Calculated properties

HSE06@PBE gives neutral S_i in galena (PbS) (supercell of 32 atoms) a theoretical largest energy gap near the Fermi level of 0.813 eV and a theoretical HOMO-LUMO gap of 0.813 eV. In experiments on undoped PbS (Fm-3m), the band gap is 0.42 eV (300 K). GGA-PBEsol gives Sn_Sb in trigonal In3As2Sb (P3m1) (substitution level 1/4) (remark: doubtful: the moment doesn't fit the electron count, so bands are partly filled on this k-mesh) a net spin magnetization integrated over the cell of 0.650 μB and a highest spin moment of any atom of 0.117 μB. GGA-PBE predicts that trigonal Rb2LiAu3 (P-3m1) has an average electron effective mass of 0.44 m_0. GGA-PBEsol predicts that rhombohedral TiGa3O6 (R3) has a cell volume per atom of 10.0 Å3/atom. GFN1-xTB (tight binding) gives P_C in tetragonal Si3CGe2 (I-4m2) (substitution level 1/5) a D(E) averaged from about 0.4 eV below to about 0.4 eV above E_F of 0.136 states/eV per atom. GGA-PBE predicts that the (11-20) surface of HfZr (P-6m2) (7.9 Å film) has a vacuum work function of 3.11 eV. GGA-PBE predicts that the (11-20) surface of NiAs-type CrTe (P63/mmc) (6.2 Å film) has a magnetic moment of 1.99 μB/atom. GGA-PBE predicts that Ga3Al2P5 (Cm) (remark: doubtful: it includes the strain energy of another functional's geometry) has an enthalpy of formation of -0.47 eV per atom. GGA-PBEsol gives Au substituting for Zn (site 1 of 2) in 4H-ZnS (P63mc) (25% Au) an a of 3.818 angstrom, a unit cell dimension c of 12.57 angstrom, a mean dopant-site bond length (CN = 4) of 2.394 angstrom and a relative change in volume per atom of 3.063 %. GGA-PBEsol predicts that hexagonal BaSi2 (P6/mmm) has a D(E) averaged from about 0.4 eV below to about 0.4 eV above E_F of 0.522 states/eV per atom. GGA-PBEsol predicts that a (010)-oriented orthorhombic BAlN2 surface (Pmn2_1) (5.0 Å thick layer) has a mean NN distance of 1.633 angstrom, an extent of the slab's atomic coordinates along the surface normal of 4.045 angstrom and a minimum nearest-neighbour distance of 1.523 angstrom. GGA-PBE gives a (010)-oriented monoclinic ordered Ga0.75Al0.25As surface (Cm) (10.2 Å thick layer) an E_vac − E_CBM of 4.19 eV. GGA-PBEsol gives O_N (site 3 of 3) in trigonal Sc5InN6 (P-3m1) (substitution level 1/18) a substitution energy E_sub of -2.92 eV. GGA-PBEsol predicts that a (100)-oriented orthorhombic Ti8CN3 surface (Cmmm) (7.0 Å thick layer) has a surface energy σ of 2.62 J m⁻². r²SCAN predicts that a (110)-oriented orthorhombic TaReS2Te2 surface (Imm2) (5.1 Å thick layer) (remark: doubtful: so small a gap may close between the k-points) has a theoretical E_gap of 0.02 eV. DFT-LDA gives neutral N_i in hexagonal RuPt (P-6m2) (supercell of 36 atoms, under platinum-rich conditions) (remark: doubtful: it includes the strain energy of another functional's geometry) a formation energy E_f of -0.31 eV. r²SCAN gives trigonal TiMoN (P3m1) an a of 3.004 angstrom and a unit cell dimension c of 4.680 angstrom. HSE06@PBE predicts that a (11-20)-oriented trigonal ordered In0.5Ga0.5P surface (P3m1) (8.1 Å thick layer) has a theoretical direct gap E_g,dir of 2.329 eV. In experiments on bulk In0.5Ga0.5P (alloy, F-43m), the band gap is 1.85 eV (direct). SevenNet-l3i5 (machine-learned potential) gives rhombohedral Cd2Zn3S3Te2 (R3m) an isotropic shear modulus μ (Hill approximation) of 16.04 GPa, a VRH Young's modulus of 43.41 GPa, a C11 of 67.40 GPa, a C12 of 40.60 GPa, a C13 of 34.53 GPa and a C33 of 92.18 GPa. PBE+D3(BJ) gives a freestanding sheet of rhombohedral ordered InSe0.5S0.5 (R3m) (2L) an E_vac − E_CBM of 4.57 eV. AM05 predicts that TaNbW12 (Cmmm) has a D(E) averaged from about 0.4 eV below to about 0.4 eV above E_F of 0.408 states/eV per atom and a TaW6–NbW6 mixing energy (I4/mmm endmembers as reference) of 0.439 meV per atom. GGA-PBE gives a (001)-oriented NaCl-type MgTe surface (17.9 Å thick layer) an E_vac − E_CBM of 4.36 eV. DFT-LDA gives orthorhombic ZnCd3Te2Se2 (Cmm2) a hole effective mass (harmonic mean over directions) of 0.127 m_0, an isotropic shear modulus μ (Hill approximation) of 17.94 GPa, a VRH Young's modulus of 48.45 GPa, a frequency of the highest optical mode at Γ in the computed cell of 194.7 cm-1 and a ZnCd3Te4–ZnCd3Se4 mixing energy (P-43m endmembers as reference) of 16.19 meV per atom. GGA-PBE predicts that a freestanding sheet of trigonal WSSe (P-3m1) (3L) (remark: doubtful) has an E_vac − E_CBM of 4.30 eV. PET-OMat-S (machine-learned potential) predicts that a (110)-oriented orthorhombic SiO2 surface (C222_1) (8.8 Å thick layer) has a surface energy σ of 1.52 J m⁻². Experimentally, SiO2 (amorphous) has a mean surface energy of 0.27 J/m² (surface enthalpy). GGA-PBEsol gives Hf_Zr in rhombohedral Zr2CSe (R-3m) (substitution level 1/14) an a of 3.449 angstrom, a unit cell dimension c of 18.74 angstrom, a mean dopant-site bond length (CN = 3) of 2.288 angstrom and a relative change in volume per atom of -0.147 %. GGA-PBE predicts that cubic ordered SnTe0.25S0.75 (Pm-3m) (remark: doubtful: it includes the strain energy of another functional's geometry) has a SnTe–SnS mixing energy (Fm-3m endmembers as reference) of 68.31 meV per atom. r²SCAN gives a (101)-oriented tetragonal LaMn2Si2 surface (I4/mmm) (3.7 Å thick layer) a magnetic moment of 1.47 μB/atom. SevenNet-l3i5 (machine-learned potential) predicts that N_O in tetragonal Bi2O2S (I4/mmm) (substitution level 1/10) has a substitution energy E_sub of 3.69 eV. GGA-PBEsol predicts that a freestanding sheet of AlB3N4 has an ionization potential (IP) of 5.67 eV. GGA-PBE gives trigonal Al2BAs3 (P3m1) an a of 3.843 angstrom and a unit cell dimension c of 9.574 angstrom. GGA-PBEsol gives Co_Ni in rhombohedral PdNi (R-3m) (x_Co = 25%) a D(E) averaged from about 0.4 eV below to about 0.4 eV above E_F of 1.404 states/eV per atom, a spin polarization P close to the Fermi level of -65.05 %, a net spin magnetization integrated over the cell of 5.381 μB and a highest spin moment of any atom of 1.962 μB.